Relaxed structures from a DFT study of the gas-phase ligand exchange Hf(N(CH3)2)3Cp + AlCl3 → Hf(N(CH3)2)2CpCl + Al(N(CH3)2)Cl2

They can include metastable forms and fragments. Learned potentials proposed many of the starting structures.

A free molecule (9 C, 1 Cl, 17 H, 1 Hf and 2 N atoms, singlet), relaxed in ωB97X-D3(BJ):
30
pbc="F F F"
Hf 0.204 -0.566 -0.381
C -1.514 1.866 -1.738
H -1.485 2.905 -1.353
H -2.426 1.393 -1.351
H -1.603 1.928 -2.84
N -0.34 1.127 -1.339
C 0.889 1.751 -1.821
H 1.009 2.777 -1.423
H 0.921 1.798 -2.925
H 1.779 1.178 -1.501
C 2.107 -0.869 1.884
H 3.192 -0.655 1.927
H 2.004 -1.866 1.421
H 1.734 -0.942 2.926
N 1.395 0.132 1.114
C 1.51 1.46 1.672
H 1.112 1.509 2.706
H 0.947 2.183 1.063
H 2.566 1.796 1.712
C -1.321 -1.472 1.365
H -1.076 -1.245 2.402
C -2.13 -0.686 0.507
H -2.624 0.248 0.777
C -2.188 -1.332 -0.759
H -2.722 -0.974 -1.639
C -1.4 -2.501 -0.69
H -1.207 -3.197 -1.506
C -0.853 -2.585 0.62
H -0.19 -3.371 0.984
Cl 1.71 -1.788 -1.813

The products' complex (1 Al, 11 C, 3 Cl, 23 H, 1 Hf and 3 N atoms, singlet), relaxed in ωB97X-D3(BJ):
42
pbc="F F F"
Hf -0.001 0.712 0.306
C 2.134 -0.517 2.454
H 2.475 0.517 2.624
H 1.295 -0.74 3.123
H 2.957 -1.205 2.714
N 1.736 -0.702 1.044
C 2.958 -0.583 0.215
H 2.726 -0.697 -0.853
H 3.682 -1.373 0.474
H 3.424 0.401 0.363
C 0.759 1.566 -2.358
H 1.655 1.194 -1.833
H 0.692 1.022 -3.319
H 0.954 2.634 -2.57
N -0.442 1.393 -1.555
C -1.621 1.796 -2.287
H -1.709 1.242 -3.243
H -2.535 1.599 -1.711
H -1.598 2.875 -2.538
C -1.763 -2.054 -0.536
H -1.753 -3.08 -0.943
H -2.424 -1.446 -1.176
H -2.188 -2.103 0.472
N -0.403 -1.493 -0.517
C 0.108 -1.573 -1.902
H -0.537 -0.995 -2.579
H 0.15 -2.62 -2.245
H 1.126 -1.17 -1.98
C -1.077 2.241 1.987
H -0.554 3.16 2.241
C -0.913 0.988 2.627
H -0.263 0.788 3.477
C -1.738 0.045 1.966
H -1.834 -1.003 2.24
C -2.411 0.72 0.913
H -3.122 0.275 0.22
C -2.004 2.077 0.933
H -2.322 2.858 0.244
Al 0.807 -2.306 0.681
Cl -0.178 -3.069 2.407
Cl 2.019 -3.785 -0.244
Cl 1.732 2.411 0.661
